Calculated properties

C13H16F3NO (#2)
functional: r2SCAN+rVV10
first-neighbor distance r(H–N): 1.02 Å
first-neighbor distance r(C–H): 1.08 Å
first-neighbor distance r(C–O): 1.23 Å
first-neighbor distance r(C–F): 1.35 Å
shortest C–C bond length: 1.39 Å

Nb3 Sb1 V8 (#156)
functional: DFT (r2SCAN)
shortest V–V bond length: 2.48 Å
first-neighbor distance r(Nb–V): 2.91 Å
first-neighbor distance r(V–Sb): 2.96 Å